r²SCAN run on Rb7Ni2F11 (I4/mmm) finished: volume = 18.2 Å³ per atom
r²SCAN run on trigonal NaPuF4 (P3) finished: density = 7.10 g/cm³, energy above competing phases = 12 meV/atom, cohesive energy = 5.07 eV/atom
r²SCAN+U run on Rb4Co3F12 (C2/m) (remark: the magnetic order is undecided) finished: net moment = 0.26 μB per atom
r²SCAN+rVV10 run on trigonal Be2As2O7 (P-31m) finished: shear modulus = 60 GPa, Young's modulus = 155 GPa
r²SCAN run on cubic ScAu2In (Fm-3m) finished: net moment = 0.00 μB per atom
r²SCAN run on hexagonal LiLuGe (P63mc) finished: density = 7.56 g/cm³, energy above competing phases = 31 meV/atom, cohesive energy = 3.99 eV/atom, states at Fermi level = 0.14 per eV per atom
r²SCAN run on rhombohedral YFe3 (R-3m) finished: energy of formation = 0.01 eV per atom
HSE06 run on tetragonal Li4(PO4)F (I-4) finished: computed least direct gap = 8.47 eV
r²SCAN run on trigonal Ba2NbRhSe6 (P-3m1) finished: volume = 26.4 Å³ per atom
r²SCAN+D4 run on orthorhombic NH4H2PO2 (Cmme) finished: net moment = 0.00 μB per atom
r²SCAN+U+rVV10 run on orthorhombic MoSbCl8 (Immm) finished: largest atomic moment = 1.37 μB, magnetisation = 0.00 T, lead of parallel spins over the best other order = -43.3 meV per magnetic atom
r²SCAN run on hexagonal Sc2Al (P63/mmc) (remark: the magnetic order is undecided) finished: net moment = 0.26 μB per atom